Calculated properties

Crystal & Space group & Case & Theory & Density of states within about 0.2 eV of the Fermi energy [states/eV per atom] \\
\hline
ordered Cd$_{0.2}$Hg$_{0.8}$Se$_{0.4}$Te$_{0.6}$ & C2/m, monoclinic & at 1.5 GPa & rSCAN & 0.426 \\